Simulation summary

According to GW (G₀W₀@PBEsol), β-BeO (under biaxial strain of +0.5% in the (001) plane) has a calculated electronic band gap of 9.86 eV. In the lab, unstrained BeO (P63mc) shows a band gap of 10.5 eV (300 K, average over anisotropy). According to HSE06, Ir$_{5}$NiGe$_{4}$ (Pm) has a calculated electronic band gap of 0.00 eV. According to PBEsol, Ba$_{2}$Au$_{2}$Zn (C2/m) (under biaxial strain of +0.8% in the (001) plane) has a calculated electronic band gap of 0.00 eV. At the TASK level, Ga$_{7}$AlTe$_{3}$Se$_{5}$ (P3m1) shows a calculated electronic band gap of 1.52 eV. According to LDA, MgHg$_{2}$S$_{3}$ (P$\bar{3}$m1) has a calculated electronic band gap of 0.00 eV. At the HSE06+D3(BJ) level, C$_{20}$H$_{19}$NO$_{4}$ (P$\bar{1}$) (under biaxial strain of -1.2% in the (010) plane) shows a calculated electronic band gap of 2.69 eV. According to BEEF-vdW, Ta$_{8}$Ru$_{3}$In (P4/mmm) has a calculated electronic band gap of 0.00 eV. According to HSEsol, Fe9Co2Ni (P4/mmm) has a calculated electronic band gap of 0.00 eV. According to r2SCAN, TiSHCl (R3m) (under biaxial strain of -1.6% in the (0001) plane) has a calculated electronic band gap of 1.60 eV. At the HSE06+D3 level, Ne (Im$\bar{3}$m) shows a calculated electronic band gap of 14.69 eV. Experiment gives Ne (solid, Fm-3m) a band gap of 21.58 eV. At the HSE06 level, Cd$_{4}$Pd$_{2}$GaAl (P$\bar{6}$m2) (under biaxial strain of +2.4% in the (0001) plane) shows a calculated electronic band gap of 0.00 eV. At the HSE06 level, Ba2HfS4 (Pbam) shows a calculated electronic band gap of 2.40 eV. According to DD-r2SCANH, Hf$_{2}$Ni$_{2}$AlAs (I$\bar{4}$2d) (uniaxial strain ∥ [001]: +2%, transverse dimensions constant) has a calculated electronic band gap of 0.81 eV. According to HSE06, PtS (P4$_{2}$/m) (+2.25% shear, axes [100] and [001]) has a calculated electronic band gap of 1.26 eV. As measured, unstrained PtS (P42/mmc) has an optical gap of 0.8 eV (300 K, direct). At the HSEsol level, Zr5NbC5 (C2/m) shows a calculated electronic band gap of 0.00 eV. At the HSE06 level, MgBeCd$_{4}$Se$_{6}$ (P3m1) shows a calculated electronic band gap of 1.84 eV.